Calculated properties

Calculations on an ordered monolayer of the amine C18H39N (R-NH2 → RNH2*, R = octadecyl) on clean rutile GeO2 (110) surface (4.2 molecules per nm², 3 per cell) with rev-vdW-DF2 (remark: this kind of calculation missed its lab check; sensitive to the slab's thickness; such changes were mostly too negative; not every molecule is bonded to the surface) yield a vacuum level shift ΔE_vac on coating, excluding band bending of -2.98 eV.
Calculations on the gas-phase dissociative ionization e⁻ + TeCl(OtBu) → TeCl + OtBu⁺ (rearranged) + 2 e⁻ with PBE0-D3(BJ)//ωB97X-D3(BJ) (remark: not checked against measurements) yield a minimum energy thermochemically required for the reaction at 0 K of 8.12 eV.
Calculations on one N2 molecule in amorphous LaAlO3 (at one cell's bottleneck, in a ring of 2 Al, 2 La and 4 O atoms, centred 1.54 Å from the nearest atom of the undisturbed glass, closest contact N to O 2.32 Å) with r2SCAN on r2SCAN+rVV10 geometries (remark: not checked against measurements; a learned potential made the glass; bonds of the glass change; a lower path may be missing) yield a percolation barrier for permeation through the glass, measured from the free gas of 3.44 eV and a diffusion activation energy E_D (maximum along the most favourable pathway through the glass, measured from the most stable site) of 2.51 eV.
With r2SCAN with semicore states, we obtain for an In atom (bonded to 6 O at 2.05 to 2.30 Å) in amorphous In-Ga-Zn oxide (In:Ga:Zn = 2:3:1) (defect-free, quenched sample 4) (remark: such values missed their lab check, which had only other elements; a learned potential made the glass; the sign means little, as η is near 1) a C_Q(¹¹⁵In) of -216 MHz.
Calculations on the adsorbed product of the step O-H* + O-GaMe2* → (O)2GaMe* + CH4 (earlier: GaMe3 binds at O-H and loses Me as CH4) on hydroxylated β-Ga2O3(010) surface with 5.8 terminal and 5.8 bridging OH groups per nm² (coverage 0.73 per nm²) with r2SCAN on r2SCAN+rVV10 geometries (remark: the product may have lower forms) yield a ΔE_vac (adsorbate-covered minus adsorbate-free surface) of 0.19 eV.
With harmonic transition-state theory on r2SCAN+rVV10//rev-vdW-DF2, we obtain for the reaction Ru(EtCp)2* → Ru(EtCp)* + (EtCp)* on Ru(0001) precovered with 3.8 CO per nm² (1.59 nm² cell) (remark: the same calculation in rev-vdW-DF2 missed its lab check on clean surfaces' barriers; the saddle is mainly another motion than the bond's breaking; may be too fast, as any rise to the separated fragments isn't counted) a log10(k_1/s⁻¹), forward step, T = 200 °C of 0.2, a log10(k_1/s⁻¹), forward step, T = 300 °C of 2.3 and a log10(k_1/s⁻¹), forward step, T = 400 °C of 3.9.
Calculations on a molybdenum substitutional on tin in cassiterite (stannic oxide) (charge +1, spin 1/2, about D2h symmetry, nucleus: Sn with 6 O at 2.06 to 2.11 Å, 3.73 Å from the atom with the most spin, mean of 4 alike) with HSE06 (remark: the isotropic part lacks core polarization) yield a smallest-magnitude ¹¹⁹Sn A-tensor principal component of -129 MHz, an intermediate-magnitude principal value of the ¹¹⁹Sn hyperfine tensor of -130 MHz and a principal ¹¹⁹Sn hyperfine coupling constant of largest magnitude of -145 MHz.
With HSE06, we obtain for Al on Zr's site next to Ta on Hf's site in HfZrO4 (Pc) (polar orthorhombic phase, Hf and Zr in alternate (001) planes, charge -1, spin 1/2, about C1 symmetry, nucleus: Hf with 7 O at 2.04 to 2.25 Å, 3.49 Å from the atom with the most spin) (remark: hardly checked against measurements for such a metal; the isotropic part lacks core polarization) an isotropic hyperfine coupling constant of ¹⁷⁷Hf of 17.7 MHz and a ¹⁷⁷Hf dipolar HFC A_dip (A∥ = A_iso + 2A_dip) of 0.46 MHz.
Calculations on a C atom (in C2H6Ga; bonded to 3 H and Ga; one of 2 alike) of the adsorbed product of the step Si-H* + GaMe3 → Si-GaMe2* + CH4 on Si0.5Ge0.5(100)(2×1) surface with one hydrogen atom bonded to each end of every dimer (coverage 0.82 per nm²) with r2SCAN ΔSCF on r2SCAN+rVV10 geometries (remark: its lab check passed, but had no case like this; one random arrangement of the alloy; the product may have lower forms) yield a C 1s BE (vs. E_vac of the adsorbate-free surface, one-point calibration to experiment) of 288.54 eV.
Calculations on a cadmium substitutional on silicon in beta-silicon nitride (charge 0, spin 1, about Cs symmetry, nucleus: Si with 4 N at 1.72 to 1.73 Å, 1.73 Å from the atom with the most spin) with r2SCAN on HSE06 geometries yield a ∫(ρ↑ − ρ↓) dV over the atom's Voronoi cell of -0.003 electrons.
With HSE06, we obtain for a potassium substitutional on gallium in hexagonal gallium(III) nitride (charge -1, spin 1/2, about Cs symmetry, nucleus: Ga with 4 N at 1.93 to 1.94 Å, 1.94 Å from the atom with the most spin, mean of 2 alike) a ⁶⁹Ga quadrupolar coupling constant C_Q of 17.1 MHz, an electric field gradient asymmetry parameter of 0.55, a ∫(ρ↑ − ρ↓) dV over the atom's Voronoi cell of -0.008 electrons, an integrated s spin density inside the atomic PAW sphere of -0.005 electrons, an atomic p spin population ρ_p (PAW sphere) of -0.013 electrons and a d-projected spin magnetization within the atom's PAW sphere of 0.007 electrons.
With PBEsol, we obtain for cobalt(10-11) (P63/mmc, #194) (16.9 Å slab, relaxed in the 1×1 cell, cut between atomic planes 1.56 Å apart, for the Co atom 0.29 Å below the outermost atom) a z − z_bulk (z along the outward surface normal) of -0.02 Å, an in-plane displacement from the bulk position of 0.01 Å, a net Bader charge of -0.02 e, a closest Co–Co separation of 2.419 Å and a site-resolved magnetic moment of 1.73 μ_B.
Calculations on the reaction OH(surface) + HBr(g) → Br(surface) + H2O(g) on hydroxylated m-ZrO2(001) [7.5 bridging OH nm⁻², 1.9 OH nm⁻² → Br] (1.07 nm² cell) with r2SCAN+rVV10 (remark: not checked against measurements) yield a mean differential reaction energy over the range from zero to this coverage of -0.04 eV and an average reaction energy from 0.9 per nm² to this coverage of -0.10 eV.
With HSE06 on r2SCAN geometries, we obtain for an O atom (bonded to 4 In; 3.76 Å from the defect) at an O vacancy (charge +2; the missing O was bonded to 1 In and 2 Zn; nearest metals Zn at 2.0 Å, Zn at 2.1 Å, In at 2.3 Å, Zn at 3.2 Å and In at 3.6 Å) in a-InZnO (In:Zn = 5:1) (remark: such values missed their lab check; a learned potential made the glass) a ¹⁷O quadrupole coupling constant (C_Q) of -2.21 MHz.
Calculations on gaseous HfCl(NMe2)2 (name: chlorobis(dimethylamido)hafnium) with binary-encounter-Bethe (BEB) theory on G0W0 levels//ωB97X-D3(BJ) (remark: not checked against measurements) yield a total cross section for ionization by electron impact at 50 eV of 25.0 Å², a total cross section for ionization by electron impact at 70 eV of 26.1 Å², a total cross section for ionization by electron impact at 100 eV of 25.1 Å², a total cross section for ionization by electron impact at 200 eV of 19.6 Å², a total cross section for ionization by electron impact at 500 eV of 11.4 Å² and a total cross section for ionization by electron impact at 1000 eV of 6.85 Å².
With r2SCAN+rVV10 on rev-vdW-DF2 geometries, we obtain for an ordered monolayer of the carboxylic acid C9H18O2 (R-COOH → RCOO* + ½ H2, R = octyl) on clean Re(0001) (5.08 molecules per nm², 1 per cell) (remark: this kind of calculation missed its lab check; such changes were mostly too negative) a WF shift vs. uncoated substrate of -1.92 eV.
With rev-vdW-DF2, we obtain for RhO(cod) adsorbed on Rh(100) (cod: 1,5-cyclooctadiene) (remark: this method missed its lab check) a formation energy taking Rh(s), CH4(g), H2O(g) and H2(g) as the reference states of 6.57 eV.
With PBEsol on HSE06 geometries, we obtain for an O vacancy with added 2 H (charge +2; 5.1 Å into the amorphous InGaZnO4 from the interface; nearest its centre are H at 1.3 Å, H at 1.4 Å and O at 1.8 Å) in a stack of bilayer of a-HfO2 on top of a-InGaZnO4 (remark: atoms' shifts narrowly missed their lab check; one small model of the interface; includes a wider rearrangement of the stack; the passivant doesn't stay bonded at the defect) a change in O 1s binding energy on introducing the defect (initial-state model, single atom, higher in value of 2 kinds of site 4.1 Å from the defect centre) of 1.10 eV.
With G0W0@ωB97X-D3(BJ)//ωB97X-D3(BJ), we obtain for gaseous RuI(CO)2 (name: dicarbonyliodoruthenium) (remark: not checked against measurements) an ionisation energy of occupied level 7, counted from the highest, degenerate levels grouped of 10.5 eV, an ionisation energy of occupied level 8, counted from the highest, degenerate levels grouped of 10.9 eV, an ionisation energy of occupied level 9, counted from the highest, degenerate levels grouped of 11.2 eV, an ionisation energy of occupied level 10, counted from the highest, degenerate levels grouped of 11.5 eV, an ionisation energy of occupied level 11, counted from the highest, degenerate levels grouped of 16.3 eV and an ionisation energy of occupied level 12, counted from the highest, degenerate levels grouped of 16.5 eV.
Calculations on the gas-phase dissociative ionization e⁻ + Zr(NCO)(NMe2)3 → Zr(NMe2)3⁺ + NCO + 2 e⁻ with PBE0-D3(BJ)//ωB97X-D3(BJ) (remark: not checked against measurements) yield a minimum energy thermochemically required for the reaction at 0 K of 10.53 eV.
Calculations on the reaction Si-O + NH3 → Si-NH2 + H-O of one molecule with one Si-O bond in amorphous SiO2 of low density (at one 1.63 Å bond picked as typical, with the attacked Si bonded to 4 O, and the leaving O to 2 Si at an angle of 136° to the bond, before the molecule comes) with r2SCAN+rVV10 (remark: the glass is a bond-switching model) yield a Bader effective charge of the Si being attacked of 3.26 e and a net atomic charge of the leaving O from Bader analysis of -1.63 e.
Calculations on the carbon-fluorine pair (C_Al–F_O) in α-aluminium oxide (charge +3, C1 symmetry) with HSE06 at r2SCAN's lattice yield an average C–O bond length over 3 bonds to the defect C of 1.292 Å and an average F–Al bond length over 2 bonds to the defect F of 1.863 Å.
With HSE06, we obtain for the calcium-copper pair (Ca_Hf–Cu_i) in monoclinic hafnium dioxide (in its lowest form at each charge) (remark: not checked against measurements) a ΔE_f (q = +1, E_F = E_VBM) at a hydrostatic volume change ΔV/V_0 = -1.5% of 229 meV, a ΔE_f (q = +1, E_F = E_VBM) at a hydrostatic volume change ΔV/V_0 = +1.5% of -240 meV, a change in defect formation energy at -2% biaxial strain in the (001) plane for charge state +1, with the Fermi level at the VBM of 435 meV, a change in defect formation energy at +2% biaxial strain in the (001) plane for charge state +1, with the Fermi level at the VBM of -457 meV, a strain-induced shift in formation energy for charge state q = +1 with E_F at the valence band maximum, uniaxial stress along [100], ε = -1% of 116 meV and a strain-induced shift in formation energy for charge state q = +1 with E_F at the valence band maximum, uniaxial stress along [100], ε = +1% of -124 meV.
Calculations on HfO2 (polar orthorhombic, No. 29) doped with La and Mo on 12.5% and 6.25% of the cation sites respectively (stress-free, one quasi-random Hf26La4Mo2O64 cell, single domain, axis 1 the long one and 3 along the polarization as counted from fluorite) with PBEsol (remark: not checked against measurements) yield an elastic stiffness constant C44 of 72 GPa, an elastic stiffness constant C55 of 59 GPa and an elastic stiffness constant C66 of 94 GPa.